DFT results

[optB88-vdW] GeSb2Se4, neutral Se-on-Ge antisite defect in a sheet, vs. pure elements, 28 atoms/cell (remark: doubtful: it includes the strain energy of another functional's geometry): formation energy = 1.26 eV
[PBE] CdSn2Te3 (space group P-3m1, trigonal), neutral Sn-on-Cd antisite defect, vs. pure elements, 24 atoms/cell (remark: doubtful): formation energy = -0.05 eV
[LDA] MAX-phase Ti2AlN, neutral O in an interstitial position, vs. pure elements, 32 atoms/cell (remark: doubtful: it includes the strain energy of another functional's geometry): formation energy = -3.98 eV
[r²SCAN+rVV10] Th2SiGe (space group Pmc21), neutral Th vacancy (next to 4 Ge and 3 Si), 32-atom cell, from the pure elements: formation energy = 3.65 eV
[rev-vdW-DF2] tantalum arsenide (space group P-6m2, hexagonal), neutral As vacancy, 36-atom simulation cell, As-rich chemical potentials (remark: doubtful: it includes the strain energy of another functional's geometry): formation energy = 3.90 eV
[PBEsol] La4BiSb (space group I4mm, tetragonal), neutral Sb vacancy, vs. pure elements, 30 atoms/cell (remark: doubtful: it includes the strain energy of another functional's geometry): formation energy = 4.38 eV
[PBEsol] HfNbCN (space group R3m, rhombohedral), neutral N-on-C antisite defect, vs. pure elements, 28 atoms/cell: formation energy = -1.50 eV
[PBE] Ta2F (space group Fmmm), neutral F interstitial, 36-atom cell, Ta-rich (remark: doubtful: it includes the strain energy of another functional's geometry): formation energy = -0.58 eV